DFT results

## rhombohedral BeMg$_4$SSe$_4$ (R3m, rhombohedral)
optB86b-vdW results
remark: doubtful: it includes the strain energy of another functional's geometry
formation energy: -1.20 eV per atom

## tetragonal Cu2ScGaSe4 (No. 121)
r2SCAN results
formation energy: -0.85 eV per atom

## K3H2F (Immm)
r2SCAN results
formation energy: -1.16 eV per atom

## rhombohedral BaCaBiPO$_6$ (R3, rhombohedral)
PBEsol results
formation energy: -2.20 eV per atom

## cubic antiperovskite Sr$_3$GeO (Pm-3m, cubic)
LDA results
formation energy: -1.62 eV per atom

## rhombohedral HfRu$_2$Al (R-3m, rhombohedral)
MS2 results
remark: doubtful: it includes the strain energy of another functional's geometry
formation energy: -0.76 eV per atom

## orthorhombic Hf$_2$Mo$_2$C$_3$N (Pmmm, orthorhombic)
PET-OMat-S (machine-learned potential) results
formation energy: -0.59 eV per atom

## trigonal YScInN$_3$ (P3m1, trigonal)
LDA results
remark: doubtful: it includes the strain energy of another functional's geometry
formation energy: -1.43 eV per atom

## HfTi3N4 (I4/mmm)
HSE06 results
formation energy: -1.78 eV per atom

## trigonal TiWS$_2$Te$_2$ (P3m1, trigonal)
optB88-vdW results
formation energy: -0.71 eV per atom

## Ca2MgN6C6O6 (R-3)
HSE06 results
formation energy: -1.21 eV per atom

## tetragonal CaCuPtSi$_2$ (I-4m2, tetragonal)
HSE06 results
formation energy: -0.69 eV per atom

## wolframite-type MgWO4 (P2/c)
LDA results
formation energy: -2.80 eV per atom
observed: formation enthalpy -2.495 eV/atom (298 K)

## L21 ScPd$_2$In
HSE06 results
formation energy: -1.03 eV per atom

## orthorhombic Cd$_2$SeTe (Pmmn, orthorhombic)
r2SCAN+SOC results
formation energy: -0.51 eV per atom

## orthorhombic BaSnZnSb$_2$ (Cmc2$_1$, orthorhombic)
optB88-vdW results
remark: doubtful: it includes the strain energy of another functional's geometry
formation energy: -0.48 eV per atom